Computed values

Formula & System & Method & Remark & Result \\
\hline
B substituting for Al, Ga or In at the In$_{0.5}$Al$_{0.5}$As/In$_{0.5}$Ga$_{0.5}$As(001) interface & 1.44×10¹⁴ per cm² & r²SCAN & - & interfacial segregation energy relative to bulk In$_{0.5}$Ga$_{0.5}$As 0.00 eV; interfacial segregation energy relative to bulk In$_{0.5}$Al$_{0.5}$As -0.09 eV; site-energy difference ΔE (In$_{0.5}$Al$_{0.5}$As interior − In$_{0.5}$Ga$_{0.5}$As interior) 0.08 eV; shift in band alignment of In$_{0.5}$Al$_{0.5}$As with respect to In$_{0.5}$Ga$_{0.5}$As -0.01 eV \\
titanium aluminide (101) on C49-type titanium disilicide (111) & - & r2SCAN+rVV10 & this method failed its lab check & interface separation energy 3.22 J/m^2; W$_{adh}$ (upper limit 2 × metal surface energy) 3.22 J/m^2; angle of contact 55 ° \\